Relaxed structures from a DFT study of interstitial H near the interface of Al2O3 on Si(001)

They can include metastable forms and reference structures, such as a clean host or a free molecule. Learned potentials proposed many of the starting structures, and made any amorphous part.

A periodic cell (Al54H5O93Si104, charge +1), relaxed in r2SCAN:
256
Lattice="10.8885 0 0 0 10.8885 0 0.0498 0.3116 31.9149" pbc="T T T"
O 1.461 4.258 0.034
O 4.113 7.119 0.168
Si 8.381 2.58 0.526
Si 0.238 5.293 0.513
Si 5.103 5.859 0.492
Si 6.006 10.444 0.497
Si 7.773 8.807 0.627
Si 10.713 0.456 0.664
Si 2.567 3.2 0.682
Si 3.048 8.246 0.713
Si 7.018 6.798 1.589
Si 6.875 1.355 1.832
Si 1.38 6.965 1.792
Si 9.598 4.139 1.869
Si 9.522 9.721 1.891
Si 1.43 1.573 1.954
Si 4.104 4.343 1.995
Si 4.265 9.74 1.975
H 6.058 7.343 2.74
Si 2.82 0.196 3.25
Si 5.52 2.844 3.151
Si 8.272 5.557 3.172
Si 0.052 8.328 3.171
Si 8.223 0.169 3.338
Si 0.023 2.859 3.334
Si 2.698 5.674 3.305
Si 5.334 8.511 3.598
Si 6.85 4.233 4.537
Si 4.157 1.561 4.608
Si 9.576 6.979 4.563
Si 1.409 9.696 4.561
Si 9.568 1.524 4.696
Si 1.386 4.263 4.654
Si 4.039 6.953 4.742
Si 6.934 9.707 4.758
Si 0.065 0.144 5.978
Si 5.479 0.193 6.018
Si 2.772 2.895 5.979
Si 8.191 2.916 5.986
Si 0.021 5.626 5.984
Si 5.499 5.578 5.962
Si 8.258 8.282 6.032
Si 2.709 8.372 6.028
Si 1.415 1.514 7.342
Si 4.135 4.242 7.336
Si 6.856 1.548 7.372
Si 9.559 4.26 7.352
Si 6.848 6.935 7.353
Si 1.379 6.975 7.372
Si 4.112 9.701 7.367
Si 9.611 9.681 7.356
Si 2.753 0.159 8.727
Si 8.236 0.159 8.701
Si 0.034 2.874 8.695
Si 5.477 2.901 8.714
Si 2.779 5.605 8.695
Si 8.209 5.6 8.728
Si 0.047 8.339 8.737
Si 5.484 8.318 8.701
Si 1.403 4.241 10.04
Si 6.867 9.68 10.05
Si 4.121 1.526 10.051
Si 9.574 1.516 10.097
Si 6.851 4.239 10.084
Si 4.136 6.95 10.08
Si 9.561 6.992 10.07
Si 1.397 9.687 10.11
Si 5.521 0.188 11.375
Si 2.743 2.859 11.398
Si 0.043 5.622 11.381
Si 2.762 8.301 11.434
Si 0.029 0.148 11.488
Si 8.179 2.863 11.452
Si 5.536 5.62 11.454
Si 8.207 8.331 11.452
Si 4.162 4.183 12.703
Si 9.541 4.296 12.72
Si 4.184 9.694 12.683
Si 1.404 1.526 12.819
Si 6.832 1.487 12.848
Si 1.381 6.938 12.794
Si 6.902 6.972 12.867
Si 9.521 9.687 12.864
Si 2.821 5.523 14.018
Si 10.843 2.946 14.068
Si 5.526 8.427 14.112
Si 2.853 10.994 14.069
Si 5.447 2.865 14.175
Si 8.271 5.574 14.239
Si 10.875 8.278 14.178
Si 8.15 0.149 14.288
Si 4.146 6.978 15.267
Si 1.444 4.193 15.374
Si 1.433 9.678 15.378
Si 9.497 1.662 15.528
Si 6.823 4.197 15.545
Si 4.1 1.472 15.566
Si 9.597 6.941 15.696
Si 6.766 9.682 15.727
Si 0.455 0.607 16.424
Si 2.16 2.282 16.578
Si 2.669 8.142 16.625
Si 5.68 5.905 16.651
Si 0.519 5.804 16.768
Si 7.952 2.728 17.048
Si 7.971 8.096 17.036
Si 5.592 0.429 17.101
O 1.571 7.02 17.169
O 6.849 6.899 17.294
O 6.965 1.382 17.51
H 4.879 5.364 17.767
O 3.605 8.723 17.793
H 0.138 0.314 17.85
O 2.209 2.349 18.238
O 0.434 5.03 18.208
O 8.52 8.75 18.4
O 8.291 3.35 18.474
O 5.197 0.366 18.735
Al 1.08 3.622 19.25
Al 1.624 0.845 19.288
O 1.512 10.022 19.266
Al 7.031 0.882 19.411
Al 3.752 8.264 19.451
O 8.793 0.609 19.597
O 2.524 4.669 19.574
O 5.455 7.62 19.581
O 0.355 2.047 19.681
Al 1.184 6.044 19.75
O 5.448 4.692 19.815
O 7.941 5.618 19.851
Al 8.659 9.637 19.934
Al 6.278 6.159 20.014
O 2.269 7.47 19.996
Al 7.634 3.781 20.144
O 10.71 7.202 20.086
O 6.592 2.291 20.315
Al 0.875 8.776 20.346
O 6.918 10.165 20.324
Al 4.448 11.082 20.423
O 2.904 1.037 20.508
Al 9.84 1.601 20.625
Al 3.928 4.421 20.558
O 0.312 4.672 20.581
Al 9.138 6.636 20.695
O 4.3 9.386 20.708
O 10.19 9.627 20.798
Al 6.045 8.698 20.972
O 8.098 8.11 21.081
O 9.083 3.136 21.157
O 4.152 3.031 21.615
O 6.123 6.624 21.767
O 5.236 0.726 21.929
O 10.622 0.928 22.043
O 6.943 4.055 22.048
O 3.426 5.49 21.988
Al 2.839 1.897 22.056
Al 5.865 2.495 22.059
Al 10.446 4.437 22.138
O 1.399 9.204 22.102
O 9.099 5.693 22.225
O 1.549 3.102 22.381
Al 10.666 10.03 22.51
Al 4.67 6.463 22.735
O 6.241 9.129 22.739
O 7.381 1.665 22.905
Al 8.225 8.443 22.884
Al 6.688 10.924 22.905
Al 8.341 3.113 22.966
Al 2.19 4.642 22.961
O 0.735 5.599 23.05
Al 7.241 5.574 23.087
O 10.014 8.3 23.171
O 2.196 0.878 23.324
O 4.002 7.957 23.256
O 8.372 10.214 23.257
O 10.087 3.171 23.44
Al 2.446 8.758 23.399
Al 0.449 1.813 23.495
Al 10.921 6.987 23.937
O 5.302 2.727 23.955
O 5.506 5.57 23.973
O 7.676 7.143 23.951
O 10.784 10.801 24.243
O 7.965 4.344 24.302
Al 5.002 9.168 24.27
O 3.004 4.144 24.428
O 5.753 10.817 24.497
O 1.483 7.829 24.567
Al 4.772 4.205 24.691
O 3.216 9.741 24.727
Al 9.167 10.468 24.836
Al 2.155 0.429 25.072
Al 5.091 1.413 25.071
O 1.052 2.049 25.286
O 10.273 6.156 25.353
Al 8.888 5.06 25.58
Al 7.423 7.674 25.635
O 5.736 8.287 25.644
O 3.462 1.564 25.68
O 8.587 9.032 25.706
Al 2.337 3.14 25.83
O 8.588 0.59 26.195
Al 2.027 8.441 26.18
O 7.743 6.097 26.441
O 1.456 10.218 26.433
O 5.894 1.998 26.549
O 4.518 4.337 26.471
O 1.857 4.882 26.584
O 3.493 7.431 26.74
O 9.886 4.227 26.808
Al 0.291 5.751 26.909
Al 3.413 5.698 27.029
Al 7.373 1.357 27.166
O 0.826 7.522 27.182
Al 5.208 8.107 27.409
Al 8.255 9.747 27.362
Al 4.745 2.845 27.653
O 2.767 2.866 27.708
O 7.268 8.291 27.688
Al 0.426 10.86 27.726
Al 9.687 2.974 27.977
O 9.963 9.721 27.972
O 7.981 2.639 28.164
Al 7.634 6.59 28.162
O 7.072 10.883 28.221
O 10.641 1.522 28.322
O 5.679 6.537 28.251
O 4.696 9.408 28.391
O 9.453 6.891 28.535
Al 10.67 8.129 28.487
O 0.522 5.234 28.684
O 4.454 1.34 28.776
Al 1.919 4.193 28.784
O 3.332 5.272 28.809
Al 2.725 1.535 28.933
O 5.624 3.755 28.928
O 1.812 10.936 28.928
Al 5.472 10.742 29.111
O 7.969 5.225 29.294
Al 5.011 5.372 29.361
Al 7.304 3.629 29.508
Al 9.824 5.406 29.606
O 9.913 3.507 29.674
O 1.671 2.707 29.865
O 0.577 8.568 29.909
Al 10.884 2.078 30.144
Al 1.427 9.934 30.363
O 5.716 10.896 30.846
O 0.429 0.437 31.031
O 5.471 5.496 31
O 7.538 3.171 31.147
H 8.225 8.769 31.148
O 10.268 6.006 31.177
H 3.441 2.881 31.532
O 2.658 9.601 31.485
O 9.791 1.982 31.871

A periodic cell (Al54H5O93Si104, charge -1), relaxed in r2SCAN:
256
Lattice="10.8885 0 0 0 10.8885 0 0.0498 0.3116 31.9149" pbc="T T T"
O 1.548 4.248 0.029
O 4.261 7.166 0.223
Si 8.391 2.588 0.547
Si 0.314 5.29 0.508
Si 5.271 5.89 0.505
Si 6.031 10.398 0.521
Si 7.786 8.717 0.551
Si 10.722 0.432 0.715
Si 2.647 3.206 0.732
Si 3.144 8.249 0.733
Si 7.537 6.399 0.944
Si 6.887 1.341 1.842
Si 9.605 4.183 1.846
Si 1.443 6.966 1.794
Si 9.49 9.686 1.88
Si 1.455 1.582 1.974
Si 4.184 4.39 2.01
Si 4.296 9.757 2.025
H 6.253 7.534 2.648
Si 8.23 5.634 3.065
Si 5.551 2.861 3.169
Si 0.068 8.326 3.154
Si 2.838 0.206 3.257
Si 8.23 0.153 3.349
Si 0.038 2.873 3.31
Si 2.745 5.68 3.32
Si 5.438 8.437 3.519
Si 6.891 4.288 4.513
Si 9.558 6.975 4.523
Si 4.174 1.579 4.614
Si 1.399 4.274 4.642
Si 1.419 9.7 4.555
Si 9.581 1.535 4.677
Si 4.073 6.999 4.732
Si 6.898 9.727 4.766
Si 5.507 5.596 5.943
Si 0.073 0.156 5.966
Si 5.499 0.222 6.031
Si 2.783 2.913 5.976
Si 8.202 2.938 5.961
Si 0.023 5.647 5.956
Si 8.264 8.307 6.001
Si 2.722 8.372 6.022
Si 1.423 1.527 7.332
Si 4.146 4.268 7.328
Si 9.571 4.276 7.332
Si 6.86 6.953 7.33
Si 9.612 9.695 7.343
Si 6.865 1.583 7.369
Si 1.378 6.992 7.36
Si 4.119 9.718 7.357
Si 2.76 0.172 8.719
Si 8.24 0.179 8.689
Si 0.041 2.89 8.683
Si 5.486 2.93 8.713
Si 2.78 5.624 8.683
Si 8.217 5.616 8.711
Si 5.494 8.332 8.687
Si 0.046 8.353 8.728
Si 4.129 1.543 10.042
Si 1.409 4.257 10.032
Si 6.873 9.697 10.039
Si 9.58 1.532 10.087
Si 6.859 4.263 10.08
Si 4.142 6.968 10.069
Si 9.564 7.005 10.064
Si 1.4 9.701 10.1
Si 5.526 0.201 11.368
Si 2.748 2.874 11.392
Si 8.183 2.879 11.445
Si 0.047 5.635 11.375
Si 5.539 5.639 11.449
Si 2.767 8.317 11.425
Si 8.209 8.344 11.447
Si 0.032 0.163 11.48
Si 4.167 4.198 12.7
Si 9.545 4.31 12.716
Si 4.187 9.709 12.678
Si 1.407 1.541 12.815
Si 6.835 1.502 12.842
Si 1.385 6.952 12.786
Si 6.903 6.989 12.864
Si 9.524 9.701 12.858
Si 2.823 5.536 14.014
Si 10.843 2.958 14.067
Si 5.526 8.44 14.111
Si 2.855 11.008 14.067
Si 5.451 2.877 14.174
Si 8.271 5.586 14.235
Si 10.878 8.291 14.172
Si 8.15 0.162 14.285
Si 4.147 6.988 15.269
Si 1.446 4.205 15.371
Si 1.438 9.688 15.376
Si 9.498 1.672 15.532
Si 6.828 4.206 15.549
Si 4.101 1.486 15.568
Si 9.597 6.954 15.691
Si 6.766 9.693 15.727
Si 0.462 0.62 16.419
Si 2.16 2.297 16.579
Si 2.669 8.149 16.626
Si 5.683 5.914 16.651
Si 0.517 5.816 16.761
Si 7.971 8.105 17.034
Si 5.586 0.436 17.102
Si 7.952 2.733 17.055
O 1.569 7.028 17.176
O 6.848 6.911 17.302
O 6.958 1.389 17.524
H 0.152 0.332 17.85
H 4.884 5.375 17.77
O 3.592 8.729 17.807
O 2.191 2.36 18.246
O 0.427 5.042 18.205
O 8.517 8.751 18.406
O 8.292 3.347 18.488
O 5.185 0.372 18.744
Al 1.604 0.85 19.283
Al 1.051 3.627 19.251
O 1.492 10.025 19.283
Al 7.015 0.878 19.417
Al 3.735 8.259 19.46
O 8.777 0.603 19.61
O 2.494 4.668 19.598
O 5.436 7.611 19.598
O 0.334 2.049 19.685
O 5.417 4.692 19.824
Al 1.158 6.048 19.75
O 7.923 5.608 19.867
Al 8.643 9.627 19.944
Al 6.259 6.149 20.032
O 2.249 7.47 20.006
O 10.691 7.207 20.097
Al 7.634 3.771 20.157
O 6.58 2.29 20.32
O 6.904 10.153 20.324
Al 0.857 8.779 20.361
Al 4.427 11.084 20.427
O 2.882 1.04 20.514
Al 9.828 1.591 20.636
Al 3.903 4.419 20.573
O 0.26 4.683 20.569
Al 9.128 6.619 20.715
O 4.282 9.387 20.712
O 10.169 9.623 20.811
Al 6.027 8.696 20.981
O 8.083 8.097 21.096
O 9.074 3.124 21.172
O 4.13 3.024 21.627
O 6.105 6.614 21.783
O 5.232 0.717 21.926
O 10.614 0.92 22.049
O 3.409 5.492 21.996
Al 2.794 1.911 22.058
Al 5.85 2.486 22.068
O 6.929 4.047 22.053
Al 10.448 4.413 22.149
O 1.379 9.207 22.117
O 9.088 5.674 22.242
O 1.504 3.122 22.346
Al 10.636 10.022 22.525
O 6.221 9.124 22.746
Al 4.654 6.456 22.753
O 7.376 1.653 22.9
Al 8.206 8.43 22.903
Al 6.675 10.917 22.912
Al 8.328 3.106 22.978
Al 2.176 4.636 22.965
O 0.725 5.598 23.055
Al 7.224 5.562 23.105
O 9.997 8.286 23.181
O 2.171 0.904 23.342
O 3.98 7.949 23.269
O 8.361 10.204 23.253
Al 2.428 8.762 23.416
Al 0.418 1.784 23.53
O 10.071 3.154 23.459
O 5.306 2.705 23.961
O 5.485 5.548 23.981
Al 10.901 6.974 23.955
O 7.65 7.133 23.968
O 10.748 10.81 24.249
O 7.942 4.328 24.31
Al 4.983 9.166 24.283
O 3.002 4.074 24.387
O 5.749 10.812 24.505
O 1.46 7.837 24.58
Al 4.751 4.177 24.694
O 3.214 9.77 24.702
Al 9.133 10.476 24.849
Al 2.16 0.437 25.102
Al 5.089 1.405 25.095
O 1.046 2.039 25.305
O 10.233 6.133 25.35
Al 8.859 5.031 25.602
O 5.705 8.269 25.649
O 3.462 1.568 25.717
Al 7.398 7.66 25.666
O 8.547 9.036 25.697
Al 2.313 3.159 25.853
O 8.559 0.603 26.189
Al 1.982 8.413 26.216
O 1.832 4.915 26.446
O 1.445 10.2 26.446
O 4.462 4.316 26.464
O 7.713 6.069 26.452
O 5.892 2.006 26.558
O 9.863 4.181 26.802
O 3.46 7.42 26.751
Al 0.276 5.704 26.894
Al 3.346 5.68 27.026
Al 7.363 1.358 27.195
O 0.785 7.485 27.178
Al 5.178 8.088 27.422
Al 8.227 9.733 27.372
Al 4.712 2.83 27.658
O 2.707 2.889 27.747
O 7.258 8.261 27.669
Al 0.423 10.826 27.779
O 9.937 9.695 27.95
Al 9.689 2.955 28.018
O 7.976 2.627 28.196
Al 7.615 6.561 28.184
O 7.051 10.866 28.218
O 5.658 6.527 28.265
O 10.626 1.487 28.363
O 4.69 9.41 28.379
O 9.437 6.858 28.538
Al 10.64 8.105 28.49
O 0.52 5.17 28.634
O 4.431 1.332 28.765
O 3.283 5.269 28.797
O 5.6 3.754 28.905
O 1.821 10.921 28.945
Al 2.705 1.529 28.963
Al 1.902 4.166 28.951
Al 5.456 10.73 29.145
O 7.964 5.194 29.299
Al 4.962 5.361 29.368
Al 7.265 3.616 29.538
Al 9.827 5.383 29.628
O 9.935 3.496 29.699
O 1.662 2.659 29.936
O 0.595 8.592 29.855
Al 10.858 2.044 30.222
Al 1.451 9.918 30.401
O 5.707 10.894 30.862
O 5.311 5.413 31.007
H 8.315 9.163 31.045
O 0.448 0.402 31.072
O 7.552 3.115 31.142
O 10.474 6.017 31.091
O 2.718 9.539 31.452
H 3.499 2.856 31.576
O 9.81 1.963 31.879

A periodic cell (Al54H5O93Si104, charge +1), relaxed in r2SCAN:
256
Lattice="10.8885 0 0 0 10.8885 0 0.0498 0.3116 31.9149" pbc="T T T"
O 1.433 4.221 0.059
O 4.06 7.093 0.118
Si 8.388 2.59 0.525
Si 0.227 5.28 0.535
Si 5.096 5.885 0.521
Si 5.721 10.695 0.529
Si 10.73 0.455 0.661
Si 2.555 3.172 0.696
Si 3.021 8.227 0.692
Si 8.051 8.441 0.69
H 6.939 9.563 0.697
Si 1.384 6.938 1.808
Si 6.889 1.397 1.861
Si 9.569 4.148 1.888
Si 6.803 6.87 1.872
Si 9.592 9.695 1.907
Si 1.435 1.546 1.976
Si 4.098 4.323 1.983
Si 4.237 9.644 2.033
Si 5.505 2.848 3.186
Si 8.221 5.541 3.213
Si 0.077 8.289 3.215
Si 8.202 0.101 3.331
Si 2.82 0.157 3.278
Si 0.009 2.843 3.335
Si 2.712 5.646 3.314
Si 5.57 8.266 3.36
Si 4.161 1.527 4.623
Si 6.86 4.193 4.588
Si 9.569 6.942 4.583
Si 1.429 9.657 4.597
Si 9.565 1.476 4.678
Si 1.387 4.236 4.654
Si 4.12 6.948 4.663
Si 6.889 9.629 4.715
Si 0.066 0.112 5.983
Si 5.498 0.144 6.004
Si 2.771 2.867 5.984
Si 8.202 2.857 5.999
Si 0.031 5.597 5.992
Si 5.495 5.556 5.965
Si 2.773 8.317 6
Si 8.253 8.269 6.027
Si 1.414 1.487 7.345
Si 4.136 4.218 7.339
Si 6.857 1.499 7.375
Si 9.568 4.224 7.353
Si 1.411 6.949 7.355
Si 6.853 6.91 7.352
Si 4.126 9.669 7.362
Si 9.61 9.652 7.36
Si 2.76 0.127 8.72
Si 8.241 0.127 8.712
Si 0.04 2.847 8.704
Si 5.484 2.871 8.709
Si 2.784 5.577 8.7
Si 8.215 5.571 8.724
Si 0.066 8.309 8.723
Si 5.494 8.291 8.706
Si 4.126 1.497 10.047
Si 1.409 4.216 10.046
Si 9.578 1.49 10.103
Si 6.855 4.212 10.081
Si 4.143 6.925 10.083
Si 9.575 6.964 10.062
Si 1.403 9.661 10.107
Si 6.874 9.65 10.059
Si 5.526 0.163 11.378
Si 2.75 2.832 11.399
Si 0.049 5.598 11.384
Si 2.767 8.277 11.435
Si 0.036 0.122 11.489
Si 8.182 2.84 11.455
Si 5.542 5.594 11.455
Si 8.219 8.301 11.452
Si 4.167 4.16 12.705
Si 9.544 4.275 12.723
Si 4.187 9.671 12.686
Si 1.409 1.503 12.822
Si 1.385 6.917 12.797
Si 6.835 1.466 12.851
Si 6.91 6.948 12.868
Si 9.527 9.663 12.866
Si 2.826 5.502 14.02
Si 10.848 2.925 14.07
Si 5.533 8.406 14.113
Si 2.857 10.973 14.074
Si 5.452 2.844 14.179
Si 8.276 5.554 14.244
Si 10.88 8.258 14.183
Si 8.155 11.017 14.291
Si 4.15 6.958 15.27
Si 1.446 4.176 15.377
Si 1.435 9.66 15.382
Si 9.5 1.643 15.533
Si 6.826 4.179 15.548
Si 4.102 1.454 15.57
Si 9.599 6.924 15.702
Si 6.768 9.664 15.731
Si 0.459 0.59 16.43
Si 2.163 2.267 16.581
Si 2.674 8.125 16.627
Si 5.684 5.887 16.656
Si 0.522 5.789 16.772
Si 7.971 8.081 17.044
Si 5.593 0.414 17.106
Si 7.954 2.715 17.052
O 1.577 7.002 17.176
O 6.851 6.882 17.305
O 6.966 1.369 17.517
H 4.882 5.345 17.77
O 3.606 8.712 17.795
H 0.144 0.301 17.857
O 2.21 2.341 18.243
O 0.434 5.019 18.215
O 8.517 8.74 18.408
O 8.287 3.34 18.479
O 5.196 0.359 18.742
Al 1.625 0.84 19.292
Al 1.084 3.615 19.253
O 1.52 10.015 19.277
Al 7.03 0.879 19.416
Al 3.749 8.263 19.456
O 8.792 0.605 19.603
O 2.528 4.664 19.578
O 5.453 7.619 19.587
O 0.356 2.043 19.687
O 5.453 4.688 19.825
Al 1.185 6.039 19.752
O 7.942 5.614 19.856
Al 8.659 9.634 19.939
Al 6.279 6.159 20.014
O 2.269 7.465 20.005
Al 7.631 3.778 20.147
O 10.711 7.197 20.091
O 6.591 2.286 20.324
O 6.918 10.163 20.334
Al 0.875 8.771 20.352
Al 4.447 11.079 20.429
O 2.904 1.036 20.515
Al 9.839 1.601 20.628
Al 3.929 4.419 20.564
O 0.319 4.666 20.59
Al 9.138 6.634 20.698
O 4.297 9.384 20.716
O 10.19 9.624 20.803
Al 6.042 8.697 20.979
O 8.098 8.108 21.088
O 9.081 3.135 21.162
O 4.15 3.03 21.624
O 6.123 6.624 21.771
O 5.233 0.725 21.938
O 10.62 0.928 22.047
O 3.426 5.489 21.995
Al 2.838 1.894 22.063
Al 5.864 2.495 22.066
O 6.942 4.054 22.056
Al 10.445 4.438 22.143
O 1.397 9.202 22.11
O 9.099 5.694 22.231
O 1.552 3.1 22.396
Al 10.666 10.031 22.514
Al 4.67 6.464 22.738
O 6.237 9.129 22.747
O 7.378 1.666 22.916
Al 8.225 8.443 22.887
Al 6.684 10.924 22.911
Al 8.339 3.115 22.972
Al 2.19 4.642 22.97
O 0.735 5.599 23.058
Al 7.241 5.575 23.09
O 10.014 8.304 23.18
O 2.192 0.873 23.329
O 4.002 7.957 23.265
O 8.367 10.213 23.264
O 10.085 3.172 23.446
Al 2.446 8.758 23.406
Al 0.446 1.813 23.5
Al 10.922 6.989 23.941
O 5.3 2.734 23.966
O 5.507 5.576 23.978
O 7.676 7.145 23.956
O 7.967 4.349 24.311
Al 5.001 9.169 24.278
O 10.776 10.807 24.25
O 3.003 4.154 24.443
O 5.75 10.82 24.506
O 1.485 7.83 24.573
Al 4.773 4.213 24.7
O 3.214 9.739 24.738
Al 9.161 10.468 24.841
Al 2.156 0.432 25.077
Al 5.09 1.419 25.079
O 1.051 2.053 25.293
O 10.274 6.164 25.359
Al 8.888 5.071 25.587
Al 7.421 7.677 25.637
O 3.46 1.565 25.682
O 5.735 8.293 25.656
O 8.585 9.032 25.715
Al 2.337 3.143 25.835
O 8.572 0.584 26.205
Al 2.029 8.45 26.184
O 1.451 10.225 26.435
O 4.532 4.356 26.482
O 7.745 6.109 26.453
O 5.89 2.007 26.561
O 1.867 4.895 26.612
O 9.89 4.239 26.814
O 3.495 7.446 26.758
Al 0.294 5.765 26.915
Al 3.43 5.713 27.05
Al 7.37 1.37 27.177
O 0.823 7.536 27.187
Al 5.213 8.12 27.425
Al 8.248 9.76 27.366
O 2.775 2.881 27.702
Al 4.751 2.873 27.663
O 7.26 8.308 27.705
Al 0.421 10.876 27.723
Al 9.686 2.992 27.986
O 9.957 9.738 27.974
O 7.979 2.657 28.165
Al 7.632 6.604 28.174
O 7.067 10.902 28.244
O 10.637 1.536 28.323
O 5.677 6.548 28.269
O 4.696 9.42 28.41
Al 10.665 8.145 28.487
O 9.445 6.913 28.554
O 0.517 5.254 28.693
O 4.448 1.362 28.779
Al 1.92 4.215 28.772
O 3.341 5.283 28.831
Al 2.718 1.554 28.925
O 1.813 10.951 28.921
O 5.623 3.773 28.951
Al 5.458 10.77 29.104
O 7.974 5.236 29.302
Al 5.019 5.394 29.402
Al 7.306 3.643 29.516
Al 9.825 5.424 29.62
O 9.911 3.52 29.685
O 1.668 2.726 29.85
O 0.563 8.586 29.914
Al 10.887 2.094 30.146
Al 1.425 9.948 30.355
O 5.659 10.964 30.86
O 0.436 0.454 31.022
O 5.529 5.534 31.03
O 7.538 3.149 31.144
H 8.305 8.589 31.142
O 10.272 6.017 31.193
H 3.412 2.841 31.535
O 2.644 9.611 31.487
O 9.792 1.977 31.884
